First-principles data

InSe (0001) (P63/mmc)/tetragonal Ba2PbO4 (112) by r2SCAN+rVV10 → work of separation W_sep 0.27 J/m², minimum interfacial distance 2.93 Å, potential step due to the interface dipole 0.35 eV
Fd-3m Si(110) on F-43m BeTe(110) by r2SCAN+rVV10 → ideal work of separation 1.82 J/m², minimum distance across the interface 2.22 Å, interface dipole barrier 0.61 eV